First-principles data

crystal	system	method	remark	Ca segregation energy relative to the film centre, negative when favourable [eV per Ca]
isolated slab with 6 metal-atom layers built from bulk P21/c Hf0.5Zr0.5O2 in the (001) orientation	Hf and Zr in alternate planes, 2×1 cell, bare, doped with 1 Ca for Hf and 1 O vacancy per 53 Å² cell, dopants in the second cation layer at the face with the lower vacuum level before doping	one-shot HSE06 on r2SCAN+rVV10 orbitals and geometries	the same calculation in r2SCAN+rVV10 missed its lab check	-0.663